DFT results

According to DFT-PBE, AsNbSe4 (space group Cmmm) has a ρ of 5.320 g/cm3, a mean nearest-neighbor separation of 2.594 Å, a unit-cell edge length a of 8.920 Å, a lattice constant b of 9.113 Å, a c-axis lattice parameter of 3.715 Å and an avg. NN distance at the As site (6 neighbors) of 2.678 Å.
According to PBE+D3(BJ), ZrS2 (space group P63/mmc) has a ρ of 3.980 g/cm3, a mean nearest-neighbor separation of 2.576 Å, a unit-cell edge length a of 3.541 Å, a c-axis lattice parameter of 11.94 Å and a min. NN distance for Zr of 2.576 Å. Experiment gives ZrS2 (P-3m1) a density of 3.82 g/cm³ (pycnometry).
At the DFT (LDA) level, In4Sb3P (space group P-43m) shows a ρ of 5.695 g/cm3, a mean nearest-neighbor separation of 2.656 Å, a unit-cell edge length a of 6.295 Å and an avg. NN distance at the Sb site (4 neighbors) of 2.776 Å.
At the DFT-PBEsol level, Zr6CAs5 (space group C2/m) shows a ρ of 6.929 g/cm3, a mean nearest-neighbor separation of 2.484 Å, a unit-cell edge length a of 6.522 Å, a lattice constant b of 11.22 Å, a c-axis lattice parameter of 6.481 Å and an angle between the a and c axes of the conventional cell of 109.3 degrees.
At the DFT-PBE level, cubic SnBaO3 shows a ρ of 6.870 g/cm3, a mean nearest-neighbor separation of 2.268 Å, a unit-cell edge length a of 4.189 Å and an avg. NN distance at the Ba site (5 neighbors) of 2.962 Å. When it is measured, the density is 7.24 g/cm³ (cubic, 298 K) and a = 4.12 Å (perovskite).
According to DFT-PBEsol, NiRu7 (space group Im-3m) has a ρ of 11.89 g/cm3, a mean nearest-neighbor separation of 2.590 Å, a unit-cell edge length a of 5.982 Å and an avg. NN distance at the Ni site (8 neighbors) of 2.590 Å.
According to DFT-PBE, GaInSc2O6 (space group R3) (R3 ordering, 23% unlike pairs) has a ρ of 5.210 g/cm3, a mean nearest-neighbor separation of 2.041 Å, a unit-cell edge length a of 5.345 Å and a c-axis lattice parameter of 28.64 Å.
According to DFT-PBE, NbRuCa2O6 (space group P4/mmm) has a ρ of 4.898 g/cm3, a mean nearest-neighbor separation of 2.106 Å, a unit-cell edge length a of 3.984 Å, a c-axis lattice parameter of 7.907 Å and an avg. NN distance at the Ca site (12 neighbors) of 2.819 Å.